Calculated properties

Formula & Theory & Remark & Rate per path of hopping in the easiest direction (25 °C) [s⁻¹] & Rate per path of hopping in the easiest direction (100 °C) [s⁻¹] & Rate per path of hopping in the easiest direction (250 °C) [s⁻¹] & Rate per path of hopping in the easiest direction (400 °C) [s⁻¹] \\
\hline
isolated W adatom on Rh(111) under 3% biaxial tensile strain & transition-state theory on r2SCAN+rVV10 with PBEsol's prefactor & not checked against measurements; the slab's magnetism may be an artefact & 24000 & 1e+06 & 7.1e+07 & 7.5e+08 \\